First-principles data

- excess Al atom in non-crystalline La$_2$Hf$_2$O$_7$, defect charge +3, energetically preferred site of each cell, arithmetic mean over cells: DFT (r2SCAN) (remark: this method missed its lab check; a learned potential made the glass) nearest-neighbour distance from Al 1.71 Å